crystal	symmetry	system	method	result
cubic ScRuCuSn	F-43m	-	HSE06	density of states within about 0.2 eV of the Fermi energy 0.516 states/eV per atom; average band velocity magnitude at E_F 5.821 10⁵ m/s
Cd3Mg2S4Se	Imm2	-	PET-MAD-S 1.6 (machine-learned potential)	polycrystalline shear modulus in the Voigt-Reuss-Hill approximation 39.52 GPa; E_Hill 101.0 GPa; Voigt-Reuss-Hill Poisson ratio ν_VRH 0.278; longitudinal wave speed c_L in a polycrystal 5.085 km/s; polycrystalline shear wave velocity 2.822 km/s; Θ_D (elastic) 345.7 K
tetragonal MoIrRu3Ni3	P-4m2	using the MoIrCo3Ni3 cell parameters	v2-sregTM	calculated electronic band gap 0.00 eV
orthorhombic C2Cl4N3Bi	Cmcm	-	r2SCAN+D4	density of states within about 0.4 eV of the Fermi energy 0.482 states/eV per atom
monoclinic ordered Ga0.5In1.5NSb	Pm	-	rev-vdW-DF2	density of states within about 0.2 eV of the Fermi energy 0.298 states/eV per atom
rhombohedral ordered Mg0.5Zn0.5Se0.5Te0.5	R3m	-	WC	mean atomic volume 27.3 Å³ per atom
monoclinic ordered Al0.5Ga0.5Te	Cm	(001) in-plane biaxial strain of +3%	r2SCAN+D3(BJ)	mean atomic volume 32.2 Å³ per atom
monoclinic FrAg2CuSe2	C2/m	-	HSE06	lattice parameter a 9.890 Å; lattice parameter b 6.065 Å; c 7.054 Å; calculated density 5.184 g cm⁻³; average distance from each atom to its closest neighbor 2.617 Å; ∠(a, c) of the conventional cell 91.13 degrees
TaZrInAl	P4mm	-	PBEsol	mean atomic volume 18.7 Å³ per atom
monoclinic Pb5ZnSe6	C2/m	under uniaxial strain of +1% in the [001] direction	r2SCAN	mean atomic volume 28.3 Å³ per atom
orthorhombic Li2MgI4	Imma	-	HSE06	formation energy from the elements -1.28 eV atom⁻¹
COTe	R3m	-	HSE06+D3(BJ)	mean atomic volume 26.5 Å³ per atom
trigonal Au4Ga3Bi3	P3m1	(0001) in-plane biaxial strain of -1%	MS-PBEl	density of states within about 0.2 eV of the Fermi energy 0.421 states/eV per atom
cubic perovskite AgNiF3	Pm-3m	-	PBEsol	mean atomic volume 12.0 Å³ per atom
ZnCdSeTe	P3m1	-	PBE0	calculated smallest direct gap 2.340 eV
tetragonal CoNi2Cu2Al5	P4mm	-	vdW-DF-cx	density of states within about 0.2 eV of the Fermi energy 0.342 states/eV per atom; spin polarization around the Fermi energy 3.12 %; highest spin moment of any atom 0.448 μB
Ag3VSe4	P-43m	-	SevenNet-l3i5 (machine-learned potential)	mean atomic volume 30.8 Å³ per atom
tetragonal Au5NiBi	P4/mmm	-	LDA	formation energy from the elements 0.09 eV atom⁻¹
rhombohedral Sb4Al3P6As	R3m	-	MS-PBEl	density of states within about 0.4 eV of the Fermi energy 0.259 states/eV per atom
tetragonal WMn2Ge	P4/mmm	-	r2SCAN-L	reflectance R at λ = 589 nm 63.84 %; real refractive index (589 nm) 4.204; imaginary part of the refractive index at 589 nm 4.407; real refractive index (193 nm) 1.519; imaginary part of the refractive index at 193 nm 2.800
monoclinic Ag3Sn2	C2/m	-	r2SCAN	mean atomic volume 21.7 Å³ per atom
γ-yttrium disilicate	-	-	HSE06	calculated smallest direct gap 6.807 eV
cubic Pb6SiSe8	F-43m	-	WC	calculated electronic band gap 1.77 eV
monoclinic HgN2	C2/m	-	r2SCAN	lattice parameter a 3.562 Å; lattice parameter b 5.852 Å; c 7.602 Å; calculated density 4.821 g cm⁻³; average distance from each atom to its closest neighbor 1.871 Å; ∠(a, c) of the conventional cell 96.41 degrees